Computed values

SiC in P63mc, no. 186, substitutional V on the Si site at the Si-core 90° Shockley partial in the basal plane, 4H polytype, Burgers vector 1/3⟨1-100⟩, line along ⟨11-20⟩, glide plane (0001), core structure: glide set, with the double-period reconstruction, one defect per 12.3 Å of line
functional: DFT (r2SCAN)
remark: not checked against measurements
ε(+1/0) − E_VBM,bulk at the core: 0.61 eV
ε(0/-1) − E_VBM,bulk at the core: 1.59 eV
(+1/0) transition level above the bulk valence band maximum for the defect in bulk material: 0.98 eV
(0/-1) transition level above the bulk valence band maximum for the defect in bulk material: 1.76 eV

monoclinic ZrO2(-111) hydroxylated to 4.5 bridged OH groups/nm², surface O atom (bonded to H and 2 Zr, and to Hf of the adsorbate; 0.2 Å below the adsorbate-free surface's top heavy atom) beside the adsorbed product of the step O-HfCl3* + H2O → O-HfCl2(OH)* + HCl (earlier: HfCl4 binds at O-H and loses Cl as HCl), 0.75 nm⁻² coverage
functional: r²SCAN ΔSCF on r²SCAN+rVV10 geometries
remark: its lab check passed, but had no case like this; the product may have lower forms
O 1s XPS peak position on a binding-energy scale zeroed at the adsorbate-free surface's vacuum level and calibrated with one measured line: 536.78 eV
ΔBE(O 1s) vs. the substrate peak: 2.12 eV
initial-state contribution to the O 1s core-level shift relative to the substrate peak: 1.07 eV
final-state component of the O 1s CLS (referenced to the substrate line): 1.05 eV

a-Si3N4 slab terminated by NH2 (4.3 nm⁻²) and NH (4.3 nm⁻²), reaction N-H* + MoO2Cl2 → N-MoO2Cl* + HCl at a full inhibitor layer of acetylacetone (enol) (bound by Hacac + NH2* → C5H7O2* + NH3; 3.4 per nm²), less one molecule per cell,, surface cell area 1.16 nm², p = 10 Pa
functional: transition-state theory on optB88-vdW//r²SCAN+rVV10
remark: not checked against measurements; its edge-sharing tetrahedra may be unusually reactive; one patch of a glass that a learned potential made; the slab has a lower form; with estimated vibrations
Arrhenius activation energy of the reaction from the adsorbed state at 400 °C: 1.18 eV
log k (base 10, k in s⁻¹) for the surface reaction from the adsorbed state at 400 °C: 4.4
decadic logarithm of the reverse reaction rate constant, k in s⁻¹, at 400 °C: 11.6
log10 of the reactive sticking probability at 400 °C: -6.2

Y-doped tetragonal (P42/nmc) ZrO2 with Y on 6.25% of cation sites and compensating vacancies on 1.56% of O sites, on a (111) polar-phase template at -1% epitaxial strain, in its own energetically favored orientation, one Zr30Y2O63 quasirandom configuration
functional: DFT (r2SCAN)
remark: the same calculation in r2SCAN+rVV10 missed its lab check
εr^S (static, mean): 50.1
strain-clamped static relative permittivity normal to the film, c axis at about 55° to the normal: 63.8
lowest eigenvalue of the clamped static dielectric tensor: 20.6
intermediate principal value of the clamped static dielectric tensor: 45.7
maximum principal static dielectric constant, strain-clamped: 84.1

(0001) face of ruthenium with 25% of its hcp hollows filled by oxygen in a 2×2 superstructure, C atom (bonded to 3 H and Si; C-Si 1.86 Å; one of 2 alike) of intact adsorbed SiMe3(NMe2), 0.99 nm⁻² coverage
functional: r²SCAN ΔSCF on r²SCAN+rVV10 geometries
remark: not checked against measurements
initial-state contribution to ΔEB(C 1s), referred to the vacuum level by adding the adsorbate-free slab's work function, relative to the C site with one Si and 3 H neighbors in (CH3)3SiN(CH3)2(g): 1.35 eV

InGaZnO4 (amorphous, quench rate = 3 K/ps), O atom (bonded to 2 In, 1 Ga and 1 Zn; 2.51 Å from the defect) at interstitial H (charge -1; as a hydroxyl; nearest metals Zn at 2.3 Å, Ga at 2.3 Å, In at 2.5 Å, Ga at 2.8 Å and In at 2.8 Å)
functional: DFT (r2SCAN)
remark: such values missed their lab check; a learned potential made the glass; it may ionize in a larger cell; metals trap two of the electrons, and in HSE06 such forms are almost never as stable as charge +1; the sign means little, as η is near 1
¹⁷O quadrupolar coupling constant C_Q: 2.85 MHz
asymmetry parameter of the nuclear quadrupole interaction: 0.98

a-Al2O3 slab with 7.2 surface OH per nm², inhibitor layer of 1,2,4-triazole (bound by triazole + OH* → C2H2N3* + H2O), A = 1.11 nm² per cell
functional: rev-vdW-DF2//r²SCAN+rVV10
remark: r2SCAN+rVV10 missed its lab check on layers' densities and losses; another form might fill its gaps; one patch of a glass that a learned potential made; sensitive to the site; some protons have moved; the slab has a lower form
number of molecules per unit area at saturation (until sites run out or further molecules gain over 0.6 eV less than the first): 2.7 molecules per nm²

C in Fd-3m, Co on C's site, in its lowest form at each charge
functional: hybrid DFT (HSE06)
charge-state -1 relaxation volume, Fermi level pinned to the valence band edge: 8.6 Å³
relaxation volume for q = -1, EF at the CBM: 7.8 Å³
dΔE_f/dε for (001) in-plane biaxial strain (positive in tension), q = -1, εF = 0 at the VBM: -445 meV/%
lowest slope of formation energy vs. tensile strain among defect orientations, uniaxial stress along [110], charge -1, Fermi level at the valence band maximum: -267 meV/%
max ∂E_form/∂ε for [110] uniaxial stress, tension positive, maximum taken over orientations, charge state q = -1, εF = VBM: -174 meV/%

amorphous HfO2 capacitor with TiN(001) electrodes and 5.2 excess O atoms per nm², O atom (bonded to 1 Al at 1.77 Å and 2 Hf at 2.12 to 2.16 Å; bonded to the added Al; 2.1 Å into the amorphous HfO2 from the electrode's outer plane) at Al on Ti's site (0.9 Å outside the electrode's outer plane) in a stack
functional: PBEsol ΔSCF on r²SCAN geometries
remark: atoms' shifts narrowly missed their lab check; one small model of the interface; the stack has a lower, rebuilt form; includes a wider rearrangement of the stack; atoms move off their sites; the shift's zero is unsure by a few tenths of an eV
ΔBE(O 1s) vs. the defect-free a-HfO2 average at 3–5.5 Å from the metal: -0.04 eV
initial-state binding-energy shift ΔE_init of O 1s w.r.t. the site average in pristine a-HfO2 at a distance of 3 to 5.5 Å from the metal: -0.16 eV
core-hole screening contribution to the O 1s binding energy shift, referenced to the average over sites 3–5.5 Å from the metal in defect-free a-HfO2: 0.12 eV

antipolar orthorhombic (Pbca) ZrO2 with La on 12.5% of the cation sites and compensating vacancies on 3.12% of the O sites, stress-free, one quasi-random Zr28La4O62 cell
functional: DFT (r2SCAN)
remark: not checked against measurements
minimum pseudocubic lattice parameter: 5.147 angstrom
intermediate pseudocubic lattice parameter: 5.203 angstrom
length of the longest pseudocubic cell edge: 5.272 angstrom

surface reaction SiHF* → SiH* + F* on the Ni-terminated δ-Ni2Si(100) surface (axes b < a < c)
functional: optB88-vdW//rev-vdW-DF2
remark: the same calculation in rev-vdW-DF2 missed its lab check
transition-state energy relative to the adsorbed reactant: 1.32 eV

GaN in P63mc, no. 186, wurtzite phase, under uniaxial compressive stress in the [10-10] direction
functional: HSE06 on r²SCAN geometries
remark: not checked against measurements
compressive σ_ideal (est. at r2SCAN ε_peak): 37.7 GPa

the product complex of the gas-phase ligand exchange TiI4 + Zn(C2H5)2 → Ti(C2H5)I3 + Zn(C2H5)I, singlet
functional: r²SCAN-D4//ωB97X-D3(BJ)
remark: not checked against measurements
H_rel (298 K, separated reactants as zero): -52.8 kJ mol⁻¹

metal-insulator-metal stack (amorphous SiO2, Ru(0001) electrodes, O excess of 1.1 atoms/nm²), Ru atom (bonded to 12 Ru at 2.63 to 2.72 Å; 4.2 Å into the electrode from the electrode's outer plane) in a stack
functional: LAK ΔSCF on r²SCAN geometries
remark: atoms' shifts narrowly missed their lab check; one small model of the interface
Fermi-referenced Ru 3d binding energy of the solid minus the vacuum-referenced value for RuO4 gas: -15.21 eV
relative Ru 3d binding energy (mean line inside the electrode set to zero): 0.01 eV

gaseous CH2FCF3, name: 1,1,1,2-tetrafluoroethane
functional: ωB97M-V//ωB97X-D3(BJ)
remark: unsure, as CCSD(T) disagrees
vertical ionization energy: 13.32 eV

AlCl2 on the (110) surface of molybdenum
functional: rev-vdW-DF2
remark: this method missed its lab check; some starts fell apart, so it may be short-lived
formation energy with Al(s), HCl(g) and H2(g) as reference states: -3.80 eV

a free-standing (001) film of 8 cation layers cut from monoclinic (P21/c) HfO2, with 2 H2O taken up on each face per 26 Å² cell
functional: one-shot HSE06 on r²SCAN+rVV10 orbitals and geometries
remark: this method missed its lab check; sensitive to the arrangement of H; the k-mesh can miss a band edge
ionization energy from the bulk VBM averaged over both surfaces: 7.03 eV

F loss from NbFCl2⁺ to give NbCl2⁺ in the gas phase
functional: ωB97M-V//ωB97X-D3(BJ)
remark: not checked against measurements
ΔE of dissociation at 0 K: 5.62 eV

process Hf(SiCl3)Cl3(g) + e⁻ → Hf(SiCl3)Cl2(g) + Cl⁺(g) + 2e⁻
functional: ωB97M-V//ωB97X-D3(BJ)
remark: not checked against measurements
thermochemical threshold Eth(0 K): 18.43 eV

aluminum–chromium neutral-atom pair in isolation, lowest-lying state found, measured from the free-atom dissociation limit
functional: scalar-relativistic MP2
remark: not checked against measurements; less sure, as one determinant describes the pair poorly
interaction energy at a separation of 0.9 Å: 103.4 eV
interaction energy at a separation of 1.2 Å: 26.39 eV
interaction energy at a separation of 1.3 Å: 18.58 eV
interaction energy at a separation of 1.4 Å: 11.31 eV

F_i in a-In-Ga-Zn-O (In:Ga:Zn = 1:3:2), fluoride site at q = -1, bond lengths F–Ga 1.93 Å and F–Zn 2.34 Å, EF at the CBM, referenced to ½F2
functional: hybrid DFT (HSE06)
remark: a learned potential made the glass; not checked against measurements; one site in one model
defect formation energy, q = -1: -3.57 eV

Re2C in P63/mmc
functional: TASK
remark: not checked against measurements
total Fermi surface area, summed over both spins: 27.8 Å⁻²
average carrier speed at the Fermi level: 9.05 ×10⁵ m/s
N(EF): 0.221 states/(eV atom)

one selenium atom on suspended graphene containing a single carbon vacancy
functional: RPBE-D3(0) on r²SCAN+rVV10 geometries
remark: r2SCAN+rVV10 missed the one such barrier measured; only between two bound sites, not for getting free; partly strain, at r2SCAN+rVV10's lattice constant
penetration barrier through the sheet from the landing site: 4.25 eV

gas-phase dissociation SnCl2(NMe2)2 → SnCl2(NMe2) + NMe2
functional: B2GP-PLYP-D3(BJ)//ωB97X-D3(BJ)
remark: not checked against measurements
bond strength (BDE, 0 K): 2.17 eV